{"formula": "Te₃As₄", "sg": "R3̄m, no. 166", "case": "(0001) plane strained biaxially by +2.4%", "xc": "r2SCAN+D4", "remark": "doubtful: the average over energy may be far from the value at the Fermi level itself, and can even change the other way", "density of states within about 0.2 eV of the Fermi level [states/eV per atom]": 0.087}
{"formula": "FeBe₅", "sg": "F4̄3m, no. 216", "case": "FM state", "xc": "HSE06", "magnetic moment [μB per atom]": 0.37}
{"formula": "NiBaCl₆", "sg": "R3̄m, no. 166", "case": "under 2 GPa pressure", "xc": "BEEF-vdW", "onset of strong absorption (10 per μm) [eV]": 0.774, "reflectance at 589 nm [%]": 21.85, "refractive index at 589 nm": 1.308, "extinction coefficient at 589 nm": 1.170, "refractive index at 193 nm": 2.127, "extinction coefficient at 193 nm": 0.243}
{"formula": "Al₆MnLa", "sg": "P4/mmm, no. 123", "xc": "HSE06", "remark": "doubtful", "bulk modulus [GPa]": 71}
{"formula": "Nb₂Se₃", "sg": "P2₁/m, no. 11", "case": "(100) plane strained biaxially by +3.6%", "xc": "r2SCAN", "density of states within about 0.2 eV of the Fermi level [states/eV per atom]": 0.507, "energy relative to the unstrained cell [meV/atom]": 22.80, "mean in-plane stress, positive in tension [GPa]": 4.481}
{"formula": "C₉H₈BrNO₂", "sg": "P1̄, no. 2", "case": "under 2 GPa pressure", "xc": "r2SCAN+D4", "remark": "doubtful", "electron effective mass [electron masses]": 5.52}
{"formula": "Cu₂NiCo₂", "sg": "C2/m, no. 12", "xc": "r2SCAN", "remark": "doubtful: it includes the strain energy of another functional's geometry", "formation energy [eV per atom]": 0.10}
{"formula": "C3Si", "sg": "Imm2", "xc": "LDA", "density of states within about 0.2 eV of the Fermi level [states/eV per atom]": 0.171}